{"formula": "KNaNiF4", "sg": "Fmm2", "xc": "GGA-PBE", "E_f [eV per atom]": -2.31}